## HgZn3SeTe3 in Amm2
r2SCAN+D4 results
volume: 28 Å3/atom

## ThNBr in #129
r2SCAN meta-GGA results
volume: 22 Å3/atom

## CdHg2ZnTe4 in #115, +2% biaxial strain in (110), no Poisson relaxation
Stillinger-Weber (force field) results
remark: without LO-TO splitting
highest-frequency Γ mode without LO–TO splitting: 247 cm⁻¹

## RuPdAl2 in #123
PBEsol+DMFT results
largest lasting magnetic moment of any d shell in the paramagnetic regime: 0.062 μ_B
maximum short-time (τ = 0) d-shell moment: 1.362 μ_B
quasiparticle mass renormalisation: 1.065

## Si in Ia-3, -2.4% biaxial strain in the (001) plane, other dimensions held
B1WC results
elastic strain energy: 17.32 meV/atom
average in-plane stress (tensile positive): -6.590 GPa

## CaSnO2S in P4mm
SevenNet-l3i5 (machine-learned potential) results
bulk modulus B0: 77 GPa

## Zn2SnGeO6 in #146
GW (G0W0 from PBEsol) results
calculated smallest valence-to-conduction band gap at the same k-point: 3.823 eV

## LaPdGaAl in #160
optB88-vdW results
volume: 22 Å3/atom

## SrZn2O3 in #71
MACE-MPA-0 (machine-learned potential) results
bulk modulus B0: 119 GPa

## AuCu4Ag in #216, cell parameters taken from AuCu4In
r2SCAN meta-GGA results
mean nearest-neighbour distance: 2.601 Å
mean distance d_avg of the 16 nearest atoms from the Ag site: 2.916 Å

## Ga2AlN3 in #119, -0.8% [110] uniaxial strain
DFT (PBEsol) results
elastic strain energy: 0.389 meV/atom
axial stress under uniaxial loading (tensile positive): -1.342 GPa

## In2GaAlAs4 in I-42m
HSE06 hybrid DFT results
calculated band gap: 1.1 eV

## Ca2SiGeO6 in Pmc21
DFT (PBEsol) results
theoretical density: 3.581 g/cm^3
mean nearest-neighbour distance: 1.833 Å
a-axis lattice constant: 3.697 Å
length of lattice vector b: 5.425 Å
c-axis length: 12.80 Å
average distance from the Ca site to its first coordination shell: 2.539 Å

## Cd2Mn2SeTe3 in P3m1
r2SCAN meta-GGA results
remark: not the ground state
theoretical density: 5.176 g/cm^3
mean nearest-neighbour distance: 2.721 Å
a-axis lattice constant: 4.490 Å
c-axis length: 14.63 Å
mean distance d_avg of the 4 nearest atoms from the Mn site: 2.713 Å

## L12 CrPd3 in #221
r2SCAN+rVV10 results
remark: not the ground state
net magnetization: 0.8 μB/atom

## Mg2Zn3CdSe2Te4 in C2
DFT (PBEsol) results
remark: doubtful
static dielectric constant ε0: 10

## Hg5Cu in #123
DFT (PBEsol) results
remark: without LO-TO splitting
highest-frequency Γ mode without LO–TO splitting: 138 cm⁻¹

## PbCdS2 in #166
PET-OMat-S (machine-learned potential) results
formation energy per atom: -0.5 eV per atom

## Rb2NbMnF6 in #225
DFT (PBEsol) results
formation energy per atom: -2.4 eV per atom

## Rb5AgO2Te in #123
DD-r2SCANH results
calculated band gap: 3.7 eV

## Ta5Pt in #12
HSE06 hybrid DFT results
volume: 17 Å3/atom

## ErPtBi in #216, (001) biaxial strain, ε = -2%
r2SCAN meta-GGA results
highest spin moment of any atom: 2.846 μ_B
elastic strain energy: 10.48 meV/atom
average in-plane stress (tensile positive): -3.433 GPa

## Sc2CdSi2 in #127
PET-OMAD-S (machine-learned potential) results
remark: without LO-TO splitting
highest-frequency Γ mode without LO–TO splitting: 446 cm⁻¹

## YTiNO2 in I212121
r2SCAN meta-GGA results
calculated band gap: 1.7 eV